Calculated properties

Within PBEsol on HSE06 geometries, the Zr-O pair (Zr(Hf)–O(i)) in monoclinic HfO2 (charge -1, spin 1/2, about C1 symmetry, nucleus: Hf with 8 O at 2.05 to 2.32 Å, 2.18 Å from the atom with the most spin) (remark: this charge is never the stable one; the isotropic part lacks core polarization) is found to have a ¹⁷⁷Hf Fermi contact hyperfine interaction of -16.3 MHz and a dipolar ¹⁷⁷Hf hyperfine coupling constant T (A∥ = a_iso + 2T) of -0.51 MHz.